Computed values

At the PBEsol ΔSCF on r²SCAN+rVV10 geometries level, a Si atom (bonded to 3 O of the surface) of reacted SiF2 (split into Si (on O) and 2 × F (on Al)) on clean (0001) face of Al2O3 in the alpha phase (at a coverage of 0.73/nm²) (remark: not checked against measurements; other products may be lower) shows a Si 2p3/2 binding energy shift relative to Si bonded to 2 F in gas-phase SiF2 of -3.70 eV.
According to PBEsol ΔSCF on r²SCAN+rVV10 geometries, a Si atom (in C3H7Cl2Si; bonded to C and 2 Cl, and to O of the surface) of reacted Si(nPr)Cl3 (split into C3H7Cl2Si (on Hf and O) and Cl (on Hf)) on hydroxylated monoclinic HfO2(-111), with 2.3 terminal OH and 2.3 bridging OH per nm² (coverage 0.76 per nm²) (remark: not checked against measurements; other products may be lower) has a core-level Si 2p3/2 binding-energy shift (relative to Si bonded to C and 3 Cl in gaseous Si(nPr)Cl3) of -1.57 eV.